DFT results

At the PET-OMat-S (machine-learned potential) level, the neutral point defect V_Al (site 2 of 5) in GaAl₅P₂As₄ in P3m1, no. 156 (48-atom supercell, referenced to the pure elements) shows an E_f of 3.67 eV.
At the HLE17 level, a sheet of Hf2SSe3 shows an electron affinity χ of 6.27 eV.
At the SCAN+rVV10 level, the cadmium aluminum indium oxide CdAlInO₄ in Imma, no. 74 shows an effective mass of electrons of 0.25 m₀.
According to r2SCAN, a (110) slab of Ni-Cu-Al compound NiCu₂Al₃ in P4/mmm, no. 123 (slab thickness = 10.4 Å) (remark: doubtful) has a mean density of states in a window of roughly ±0.2 eV centred on EF of 0.270 states/eV per atom.
At the PET-OMat-S (machine-learned potential) level, AuAg3 in Cmcm shows an average volume per atom of 17.9 Å³/atom.
At the r2SCAN level, the Mn-Co-Ga compound Mn₆Co₅Ga in Cmmm, no. 65 shows an average volume per atom of 12.3 Å³/atom.
At the PBEsol+D3 level, a (110)-oriented film of ordered InP₀.₅Sb₀.₅ (around 9 angstroms thick, outermost phosphorus swapped out for nitrogen) shows an ionisation energy of 4.65 eV.
At the PET-OMAD-S (machine-learned potential) level, In₂AlPSbAs in Pm, no. 6 shows a bulk modulus B of 56 GPa.
At the r2SCAN+D3(BJ)-ATM level, the neutral point defect Liᵢ in silver sulfide AgS₂ in P2/c, no. 13 (sulfur-rich, 24 atoms/cell) shows an E_f of -1.82 eV.
At the M06-HF level, Ga5Al2P4Sb3 in Cm shows a calculated largest spacing between adjacent energy levels near the Fermi level of 4.970 eV and a calculated energy of the lowest unoccupied state relative to the highest occupied state of 4.970 eV.
At the r2SCAN level, the point defect Sn_Bi in Hf-V-Bi compound Hf₆VBi₂ in P31m, no. 157 (site fraction 1/6) shows a mean density of states in a window of roughly ±0.4 eV centred on EF of 0.725 states/eV per atom.
According to PBEsol, a freestanding sheet of BiSF (remark: doubtful) has an electron affinity χ of 4.99 eV.
According to HISS, a (010) slab of Pd-Au-Cu compound Pd₃Au₄Cu in C2/m, no. 12 (slab thickness = 4.0 Å) has a calculated bandgap of 0.00 eV.
According to PET-OMat-S (machine-learned potential), a (112̄0) slab of Ru-Co-Ni compound Ru₂Co₃Ni₂ in R3m, no. 160 (slab thickness = 5.1 Å) has a specific surface energy of 2.40 J/m2.
According to optB88-vdW, a (101̄0)-oriented film of Ti-Pd-In compound TiPdIn (roughly 8 angstroms thick) has a work function φ of 4.99 eV.
At the r2SCAN level, the neutral point defect Liᵢ in CdZn₂SeTe₂ in C222, no. 21 (cell size N_atoms = 24) shows a largest displacement magnitude among host-lattice atoms of 1.315 Å.
According to PET-MAD-S 1.6 (machine-learned potential), Zr4NbZn5 in P4/mmm has an average volume per atom of 17.8 Å³/atom.
According to PBEsol, Te substituting for Bi in RbGaBiH in P3m1 (25% Te) has a calculated energy of the lowest unoccupied state relative to the highest occupied state of 0.000 eV.
At the HSE12s+SOC level, a (100)-oriented CdHgOSe surface in Pca2₁, no. 29 (slab thickness = 13.4 Å) (remark: doubtful: this k-mesh is coarse for a metal) shows an ionisation energy of 5.83 eV.
At the r2SCAN level, the indium gallium telluride InGaTe₃ in Cmc2₁, no. 36 shows a threshold energy for strong absorption (10 per micrometer) of 1.747 eV, a power reflection coefficient at 589 nm of 37.92 %, a refractive index at a wavelength of 589 nm of 3.948, an Im(ñ) at 589 nm of 0.977 and a refractive index at a wavelength of 193 nm of 1.377.
At the r2SCAN level, a (100)-oriented film of Co-Pt-Ni compound Co₃PtNi₂ (ca. 11 Å thick, in the ordered crystal's own setting, outermost Ni sites occupied by Pd) shows a mean density of states in a window of roughly ±0.2 eV centred on EF of 0.917 states/eV per atom, a spin polarisation in the vicinity of the Fermi level of -67.84 % and a highest spin magnetic moment among all atomic sites of 2.070 μ_B.
At the r2SCAN+rVV10 level, a neutral O vacancy in MgScNO in P4/mmm (32-atom cell) (remark: doubtful) shows a calculated largest spacing between adjacent energy levels near the Fermi level of 0.392 eV.
At the LDA level, the neutral point defect V_As (site 6 of 6) in Ga₅Al₃As₆Sb₂ in Pm, no. 6 (32-atom supercell, referenced to the pure elements) (remark: doubtful: it includes the strain energy of another functional's geometry) shows an E_f of 3.41 eV.
At the PET-MAD-S 1.6 (machine-learned potential) level, the neutral point defect Rh_P (9-fold site) in tantalum rhodium phosphide TaRhP in P31m, no. 157 (27-atom supercell, referenced to the pure elements) shows an E_f of 1.52 eV.
According to HSE06, a neutral Ti vacancy (15-fold site) in Ti7Al6 in R-3m (52-atom cell) has a mean density of states in a window of roughly ±0.4 eV centred on EF of 0.506 states/eV per atom.
According to r2SCAN+rVV10, a (112̄0)-oriented ordered ScSe₀.₅S₀.₅ surface in R3m, no. 160 (slab thickness = 5.5 Å) has a specific surface energy of 1.30 J/m2.
According to r2SCAN+D3(BJ), the point defect Cl_Se (site 6 of 6) in Ga₃AlSe₃S in P3m1, no. 156 (site fraction 1/18) has an a-axis lattice constant of 3.705 Å, a cell length c of 32.00 Å, a ⟨dNN⟩ (dopant site, 3-fold coordination) of 2.545 Å and a per-atom volume change ΔV/V0 of -0.226 %.
According to PBEsol+D3(BJ), a (100)-oriented film of Na₃H₂I (ca. 9 Å thick, in the ordered crystal's own setting, outermost Na sites occupied by Ag) has an ionisation energy of 5.38 eV.
According to r2SCAN, a (100) slab of hafnium niobium carbide Hf₄NbC₅ in I4/m, no. 87 (slab thickness = 3.6 Å) has an average nearest-neighbor distance of 2.152 Å, a vertical distance between the film's topmost and bottommost nuclei of 3.160 Å and a shortest nearest-neighbor distance of 2.132 Å.
At the PBEsol level, a (112̄0)-oriented Cd₃STe₂ surface in P3m1, no. 156 (slab thickness = 11.1 Å) shows a calculated minimum direct band gap of 1.227 eV.
According to PET-OMat-S (machine-learned potential), WSi in P4/nmm has a formation energy from the elements of -0.27 eV/atom.
At the r2SCAN level, O substituting for N (next to 2 Nb and 4 Ti) in Ti3Nb2C2N3 in I4/mmm (1 in 15) shows a ΔE_sub of -1.86 eV.